| Compound | Space group | Method | Result |
|---|---|---|---|
| tetragonal Li2BaSnS4 | I-42m | r2SCAN+SOC | spin splitting ΔEVB 0.00 meV; SOC-induced conduction-band spin splitting 0.00 meV |
| monoclinic C3H3CsN2O3S | P21/c | r2SCAN+SOC | spin splitting ΔEVB 0.00 meV; valence-band spin-splitting strength αv 0.00 eV Å; SOC-induced conduction-band spin splitting 0.00 meV; coefficient α of the linear-in-k spin splitting in the conduction band 0.00 eV Å |
| monoclinic CoAsO4 | C2/m | r2SCAN+SOC | spin splitting ΔEVB 0.00 meV; valence-band spin-splitting strength αv 0.00 eV Å; SOC-induced conduction-band spin splitting 0.00 meV; coefficient α of the linear-in-k spin splitting in the conduction band 0.00 eV Å |
| rhombohedral PbGe(BO3)2 | R-3 | r2SCAN+SOC | spin splitting ΔEVB 0.00 meV; valence-band spin-splitting strength αv 0.00 eV Å; SOC-induced conduction-band spin splitting 0.00 meV; coefficient α of the linear-in-k spin splitting in the conduction band 0.00 eV Å |
| C10H10O4 | P-1 | r2SCAN+SOC | spin splitting ΔEVB 0.00 meV; valence-band spin-splitting strength αv 0.00 eV Å; SOC-induced conduction-band spin splitting 0.00 meV; coefficient α of the linear-in-k spin splitting in the conduction band 0.00 eV Å |
| C14H14N12O6Zn | P-1 | r2SCAN+SOC | spin splitting ΔEVB 0.00 meV; valence-band spin-splitting strength αv 0.00 eV Å; SOC-induced conduction-band spin splitting 0.00 meV; coefficient α of the linear-in-k spin splitting in the conduction band 0.00 eV Å |
| triclinic C12H22Cl2MgN10O6 | P-1 | r2SCAN+SOC | spin splitting ΔEVB 0.00 meV; valence-band spin-splitting strength αv 0.00 eV Å; SOC-induced conduction-band spin splitting 0.00 meV; coefficient α of the linear-in-k spin splitting in the conduction band 0.00 eV Å |
| monoclinic Zr2Br3Cl3 | Pm | r2SCAN+SOC | spin splitting ΔEVB 0.00 meV; SOC-induced conduction-band spin splitting 0.00 meV |
| orthorhombic SrCuScTeSe2 | Cmcm | r2SCAN+SOC | spin splitting ΔEVB 0.00 meV; valence-band spin-splitting strength αv 0.00 eV Å; SOC-induced conduction-band spin splitting 0.00 meV; coefficient α of the linear-in-k spin splitting in the conduction band 0.00 eV Å |
| monoclinic Ga2TeSeS | Cc | r2SCAN+SOC | spin splitting ΔEVB 8 meV; valence-band spin-splitting strength αv 0.29 eV Å; SOC-induced conduction-band spin splitting 11 meV; coefficient α of the linear-in-k spin splitting in the conduction band 0.41 eV Å |
| triclinic K2Ca3Si3O10 | P-1 | r2SCAN+SOC | spin splitting ΔEVB 0.00 meV; valence-band spin-splitting strength αv 0.00 eV Å; SOC-induced conduction-band spin splitting 0.00 meV; coefficient α of the linear-in-k spin splitting in the conduction band 0.00 eV Å |
| trigonal TlAgTeF6 | P3 | r2SCAN+SOC | spin splitting ΔEVB 150 meV; SOC-induced conduction-band spin splitting 26 meV |
| orthorhombic AlHSe | Pnnm | r2SCAN+SOC | spin splitting ΔEVB 0.00 meV; valence-band spin-splitting strength αv 0.00 eV Å; SOC-induced conduction-band spin splitting 0.00 meV; coefficient α of the linear-in-k spin splitting in the conduction band 0.00 eV Å |
| SrPt4P6 | C2/c | r2SCAN+SOC | spin splitting ΔEVB 0.00 meV; valence-band spin-splitting strength αv 0.00 eV Å; SOC-induced conduction-band spin splitting 0.00 meV; coefficient α of the linear-in-k spin splitting in the conduction band 0.00 eV Å |
| Cs3Au2Br | P4/mmm | r2SCAN+SOC | spin splitting ΔEVB 0.00 meV; valence-band spin-splitting strength αv 0.00 eV Å; SOC-induced conduction-band spin splitting 0.00 meV; coefficient α of the linear-in-k spin splitting in the conduction band 0.00 eV Å |
| monoclinic Y4N2S3 | C2/m | r2SCAN+SOC | spin splitting ΔEVB 0.00 meV; valence-band spin-splitting strength αv 0.00 eV Å; SOC-induced conduction-band spin splitting 0.00 meV; coefficient α of the linear-in-k spin splitting in the conduction band 0.00 eV Å |
| monoclinic C12H14N2O | P21 | r2SCAN+SOC | spin splitting ΔEVB 0.00 meV; SOC-induced conduction-band spin splitting 0.00 meV |
| monoclinic Sr2Mg2P3 | C2/m | r2SCAN+SOC | spin splitting ΔEVB 0.00 meV; valence-band spin-splitting strength αv 0.00 eV Å; SOC-induced conduction-band spin splitting 0.00 meV; coefficient α of the linear-in-k spin splitting in the conduction band 0.00 eV Å |
| orthorhombic La3AlTe6 | Cmc21 | r2SCAN+SOC | spin splitting ΔEVB 0.00 meV; SOC-induced conduction-band spin splitting 0.00 meV |
| Pb2ZnO2Br2 | C2/m | r2SCAN+SOC | spin splitting ΔEVB 0.00 meV; valence-band spin-splitting strength αv 0.00 eV Å; SOC-induced conduction-band spin splitting 0.00 meV; coefficient α of the linear-in-k spin splitting in the conduction band 0.00 eV Å |
| monoclinic Ba2GeSe4 | P21/m | r2SCAN+SOC | spin splitting ΔEVB 0.00 meV; valence-band spin-splitting strength αv 0.00 eV Å; SOC-induced conduction-band spin splitting 0.00 meV; coefficient α of the linear-in-k spin splitting in the conduction band 0.00 eV Å |
| LiB2N2H11 | P21/c | r2SCAN+SOC | spin splitting ΔEVB 0.00 meV; valence-band spin-splitting strength αv 0.00 eV Å; SOC-induced conduction-band spin splitting 0.00 meV; coefficient α of the linear-in-k spin splitting in the conduction band 0.00 eV Å |
| orthorhombic K2InCl3 | Pmmn | r2SCAN+SOC | spin splitting ΔEVB 0.00 meV; valence-band spin-splitting strength αv 0.00 eV Å; SOC-induced conduction-band spin splitting 0.00 meV; coefficient α of the linear-in-k spin splitting in the conduction band 0.00 eV Å |
| AgSb3S5 | C2/m | r2SCAN+SOC | spin splitting ΔEVB 0.00 meV; valence-band spin-splitting strength αv 0.00 eV Å; SOC-induced conduction-band spin splitting 0.00 meV; coefficient α of the linear-in-k spin splitting in the conduction band 0.00 eV Å |
| triclinic C38H34N6 | P-1 | r2SCAN+SOC | spin splitting ΔEVB 0.00 meV; valence-band spin-splitting strength αv 0.00 eV Å; SOC-induced conduction-band spin splitting 0.00 meV; coefficient α of the linear-in-k spin splitting in the conduction band 0.00 eV Å |
| AgHfVO5 | C2/c | r2SCAN+SOC | spin splitting ΔEVB 0.00 meV; valence-band spin-splitting strength αv 0.00 eV Å; SOC-induced conduction-band spin splitting 0.00 meV; coefficient α of the linear-in-k spin splitting in the conduction band 0.00 eV Å |
| triclinic Ca4ZrTi3Ge4O20 | P-1 | r2SCAN+SOC | spin splitting ΔEVB 0.00 meV; valence-band spin-splitting strength αv 0.00 eV Å; SOC-induced conduction-band spin splitting 0.00 meV; coefficient α of the linear-in-k spin splitting in the conduction band 0.00 eV Å |
| tetragonal CsInO2 | I-42d | r2SCAN+SOC | spin splitting ΔEVB 0.00 meV; SOC-induced conduction-band spin splitting 0.00 meV |
| monoclinic Ba3SbP | P21/c | r2SCAN+SOC | spin splitting ΔEVB 0.00 meV; valence-band spin-splitting strength αv 0.00 eV Å; SOC-induced conduction-band spin splitting 0.00 meV; coefficient α of the linear-in-k spin splitting in the conduction band 0.00 eV Å |
| tetragonal potassium chloroplatinate | I4/m | r2SCAN+SOC | spin splitting ΔEVB 0.00 meV; valence-band spin-splitting strength αv 0.00 eV Å; SOC-induced conduction-band spin splitting 0.00 meV; coefficient α of the linear-in-k spin splitting in the conduction band 0.00 eV Å |
| orthorhombic La3SbO4Cl4 | Pmm2 | r2SCAN+SOC | spin splitting ΔEVB 0.00 meV; SOC-induced conduction-band spin splitting 0.00 meV; coefficient α of the linear-in-k spin splitting in the conduction band 0.07 eV Å |
| rhombohedral NaTi2(AsO4)3 | R-3c | r2SCAN+SOC | spin splitting ΔEVB 0.00 meV; valence-band spin-splitting strength αv 0.00 eV Å; SOC-induced conduction-band spin splitting 0.00 meV; coefficient α of the linear-in-k spin splitting in the conduction band 0.00 eV Å |